ordered AlP0.2As0.8 (space group I-4m2, no. 119) | DFT-PBEsol (remark: doubtful) | conduction-band effective mass: 0.32 m_e
MgCd3Hg2S6 (space group P3m1, no. 156) | DFT-PBEsol | conduction-band effective mass: 0.08 m_e